DFT results

## ordered Mg$_{0.25}$Cd$_{0.75}$Se in P-43m, No. 215
DFT-LDA results
highest zone-centre vibration of the computed cell: 282.9 cm⁻¹

## radium magnesium selenide (RaMg$_{2}$Se$_{3}$) in Immm, No. 71
DFT (r2SCAN) results
highest zone-centre vibration of the computed cell: 288.7 cm⁻¹

## Pb$_{3}$SSe$_{2}$ in C2/m, No. 12
hybrid DFT (HSE06) results
highest zone-centre vibration of the computed cell: 203.6 cm⁻¹

## CuZn2BS4 in I-4
hybrid DFT (HSE06) results
highest zone-centre vibration of the computed cell: 649.0 cm⁻¹

## Zr$_{3}$Se$_{2}$S in R32, No. 155
DFT-LDA results
highest zone-centre vibration of the computed cell: 308.1 cm⁻¹
energy of mixing from ZrS and ZrSe in the P-6m2 structure: 19.63 meV/atom

## Hf$_{4}$In intermetallic in Immm, No. 71
PET-OMAD-S (machine-learned potential) results
highest zone-centre vibration of the computed cell: 153.9 cm⁻¹

## ordered Cs$_{0.5}$Rb$_{1.5}$NiO$_{2}$ in Amm2, No. 38
PET-OMat-S (machine-learned potential) results
highest zone-centre vibration of the computed cell: 767.9 cm⁻¹
energy of mixing from Cs2NiO2 and Rb2NiO2 in the I4/mmm structure: 6.329 meV/atom

## La$_{6}$TlIn$_{3}$ intermetallic in Pmm2, No. 25
PET-OMAD-S (machine-learned potential) results
highest zone-centre vibration of the computed cell: 146.1 cm⁻¹
energy of mixing from La3In2 and La3Tl2 in the Immm structure: -0.726 meV/atom

## ordered SnSb$_{1.5}$As$_{1.5}$ in Fmm2, No. 42
PET-MAD-S 1.6 (machine-learned potential) results
highest zone-centre vibration of the computed cell: 175.4 cm⁻¹

## CuAu$_{4}$Sn intermetallic in C2/m, No. 12
DFT (r2SCAN) results
remark: doubtful: the cells may differ in a second way, such as a distortion that only some of them made, so their differences needn't come from the stated change
highest zone-centre vibration of the computed cell: 157.8 cm⁻¹

## Ag$_{2}$SiTe$_{3}$ in Cm, No. 8
SevenNet-l3i5 (machine-learned potential) results
highest zone-centre vibration of the computed cell: 359.9 cm⁻¹

## Pt2GeO6 in C2/m
r2SCAN+rVV10 results
highest zone-centre vibration of the computed cell: 635.5 cm⁻¹

## Tl$_{4}$InBr$_{3}$I$_{2}$ in C2/m, No. 12
DFT (r2SCAN) results
highest zone-centre vibration of the computed cell: 92.82 cm⁻¹
energy of mixing from Tl5Br3I2 and In5Br3I2 in the C2/m structure: 1.318 meV/atom

## ordered Cd$_{0.25}$Zn$_{0.75}$Se$_{0.25}$Te$_{0.25}$S$_{0.5}$ in Amm2, No. 38
hybrid DFT (HSE06) results
highest zone-centre vibration of the computed cell: 288.1 cm⁻¹
energy of mixing from CdZn3SeTe3 and CdZn3SeS3 in the Amm2 structure: 7.538 meV/atom

## actinium copper fluoride (AcCuF$_{6}$) in C2/m, No. 12, under 2.5 GPa pressure
DFT (PBEsol) results
highest zone-centre vibration of the computed cell: 567.8 cm⁻¹
largest spin moment on one atom: 1.100 μB

## lithium silver aluminum telluride (LiAg$_{2}$Al$_{3}$Te$_{6}$) in P31m, No. 157
WC results
highest zone-centre vibration of the computed cell: 339.5 cm⁻¹
energy of mixing from AgAlTe2 and LiAlTe2 in the P3m1 structure: -2.38 meV/atom